Within HISS, interstitial Hf in monoclinic HfO2 [P21/c] (net spin 0 μB at charge +4 and 1 μB at charge +3) (remark: an unsure charge correction; such barriers missed their lab check, and real ones can be far lower) is found to have a classical capture barrier from the configuration-coordinate curves (electron capture at charge +4) of 1.04 eV and a Marcus capture barrier (electron capture at charge +4) of 0.92 eV.